alpha-Al2O3 in R-3c, Ge on Al's site next to interstitial H, charge -1, C3 symmetry / PBEsol at r²SCAN's lattice / H–Ge bond length at the defect 1.508 angstrom